amorphous InGaZnO4 of low density (4.75 g/cm³), O atom (bonded to 2 Ga and 1 Zn; 2.92 Å from the defect) at interstitial H (charge -1; as a hydroxyl; nearest metals Ga at 2.4 Å, In at 2.5 Å, In at 2.6 Å, In at 2.8 Å and Ga at 3.0 Å) / r2SCAN meta-GGA (remark: such values missed their lab check; a learned potential made the glass; it may ionize in a larger cell; metals trap two of the electrons, and in HSE06 such forms are almost never as stable as charge +1) / C_Q(¹⁷O) 4.49 MHz / quadrupolar asymmetry parameter ηQ 0.23